RPBE//rev-vdW-DF2 predicts that H loss from SiH₃CH₃* to give SiH₂CH₃* and H* on the Si-terminated (101̄2) facet of NbSi₂ already carrying 5.2 I adatoms per nm² (1.53 nm² of surface per periodic cell) (remark: the layer rearranges into a higher form than its reference, and a lower one may exist; the surface itself rearranges) has a reverse activation barrier from the separately adsorbed products of 0.52 eV.

r2SCAN molecular dynamics gives the recoil ejection of GeF from the surface of initially bare Ge(100), with buckled dimers (p(2×2)), then modified (added F: 4.7 per nm²) (kick along the outward normal to the group GeF as a whole, which has 3 Ge-Ge bonds to the surface and whose Ge lies 1.64 Å below the highest atom, 1.28 nm² cell at 0 K, one trajectory after a recoil of 6.046 eV) a gain in potential energy (at 165.71 fs) of 4.53 eV and a gain in potential energy (at 208.21 fs) of 4.71 eV.

DFT-HSE06 predicts that a Tc atom occupying a Ga lattice site in InGaZnO4 in P2/m, no. 10 (Ga and Zn ordered in rows, charge +1, spin 3/2, about Cs symmetry, nucleus: O with 1 Ga at 1.87 Å, 1 Tc at 1.96 Å and 1 Zn at 2.05 Å, 1.96 Å from the atom with the most spin, mean of 2 alike) has a principal ¹⁷O hyperfine value (smallest in size) of -8.55 MHz, a principal ¹⁷O hyperfine value (middle in size) of -19.9 MHz, a principal ¹⁷O hyperfine value (largest in size) of -21.6 MHz and a core-polarization part of the isotropic ¹⁷O hyperfine coupling of 4.31 MHz.

DFT-HSE06 gives an added F atom (bonded to 1 Si at 1.68 Å, 1 Hf at 2.35 Å and 1 Zr at 2.37 Å; 0.2 Å into the orthorhombic Hf0.5Zr0.5O2 from the interface) at an O vacancy with added 2 F (charge +2; 0.3 Å into the orthorhombic Hf0.5Zr0.5O2 from the interface) in a stack of orthorhombic Hf0.5Zr0.5O2(100) on amorphous SiO2 (remark: one small model of the interface; the alloy is an ordered stand-in; the defect has rebonded away from its first site) an intrinsic-atomic-orbital (IAO) charge of F (ground state) of -0.48 e.

DFT-r2SCAN predicts that an O atom (bonded to 1 Ga and 3 Zn; 3.50 Å from the defect) at an O vacancy holding one H (charge +1; as H on metal; the missing O was bonded to 2 Ga and 1 Zn; nearest metals Ga at 1.7 Å, Zn at 2.1 Å, Ga at 2.4 Å, Zn at 3.5 Å and Zn at 3.6 Å) in a-In–Ga–Zn–O with cation ratio In:Ga:Zn = 1:1:2 (remark: such values missed their lab check; a learned potential made the glass) has a quadrupole coupling C_Q of ¹⁷O of -3.45 MHz and a field-gradient asymmetry η of 0.43.

r2SCAN+rVV10 gives the reaction C3H8(g) → CH(CH3)2* + H* (dissociative adsorption; CH(CH3)2 goes to the In adatom and H to the In rest atom) at an adatom and the nearest rest atom (bare In and bare In) on clean InN(0001) with a 2×2 In-adatom reconstruction (cell cross-section 1.30 nm² parallel to the surface) a zero-point correction to the transition-state energy (relative to the separated reactants) of -0.18 eV and a zero-point correction to the reaction energy (from the separated reactants to the product) of -0.11 eV.

ωB97X-D3(BJ) gives the gas-phase formation of Si(CH₃)₃(OCH₃) and CH₄ from Si(CH₃)₄ and CH₃OH by protonolysis a Si-O distance (new bond in the first product) of 1.66 Å, a Si-O Mayer bond order (new bond in the first product) of 1.12, a Hirshfeld charge on the Si in the first product of 0.43 e, a H-C distance (new bond in the second product) of 1.10 Å and a H-C Mayer bond order (new bond in the second product) of 1.00.

r2SCAN-D4//ωB97X-D3(BJ) predicts that the gas-phase adduct of Ta(CH₃O)₃F₂ with CH₃OH preceding protonolysis to Ta(CH₃O)₄F and HF (singlet spin state) (remark: not checked against measurements) has an enthalpy at 298 K relative to the separated reactants of -74.6 kJ/mol.